[BEEF-vdW on rescaled rev-vdW-DF2 geometries] layer of atomic H on the Al-terminated θ-CuAl2(001) surface, H areal density 9.6 atoms nm⁻² (remark: the same calculation in rev-vdW-DF2 missed its lab check on pure metals): mean adsorption energy per H atom (H taken from gaseous ½ H2, negative if exothermic) = -0.01 eV
[r²SCAN+rVV10 on rescaled rev-vdW-DF2 geometries] layer of atomic H on the Si-terminated CoSi2(111) surface, H areal density 10.1 atoms nm⁻² (remark: the same calculation in rev-vdW-DF2 missed its lab check on pure metals; the thin clean slab is slightly more stable with its upper planes slid): mean adsorption energy per H atom (H taken from gaseous ½ H2, negative if exothermic) = -0.40 eV
[RPBE on rescaled rev-vdW-DF2 geometries] a layer of atomic H on the Mo(110) surface, 14.3 H atoms/nm² (remark: the same calculation in rev-vdW-DF2 missed its lab check on pure metals): mean adsorption energy per H atom (H taken from gaseous ½ H2, negative if exothermic) = -0.57 eV
[r²SCAN+rVV10 on rescaled rev-vdW-DF2 geometries] layer of atomic H on the Ir(111) surface, H areal density 15.5 atoms nm⁻² (remark: the same calculation in rev-vdW-DF2 missed its lab check on pure metals): mean adsorption energy per H atom (H taken from gaseous ½ H2, negative if exothermic) = -0.46 eV
[BEEF-vdW on rescaled rev-vdW-DF2 geometries] layer of atomic H on the Al/Sc-terminated Al3Sc(111) surface, H areal density 10.3 atoms nm⁻² (remark: the same calculation in rev-vdW-DF2 missed its lab check on pure metals): mean adsorption energy per H atom (H taken from gaseous ½ H2, negative if exothermic) = -0.16 eV